crystal  system  method  remark  Cartesian spring constant between the bonded atoms along the internuclear axis [eV/Å²]
Ir(111) (clean)  band of the antisymmetric C-H stretch of CH2 bonded to C and Ir (one mode per cell) at the reacting site after the step ZnEt2 → ZnEt* + Et*, cell covering 1.0 square nanometres  r²SCAN+rVV10  noisy force constants; the product may have lower forms  29.4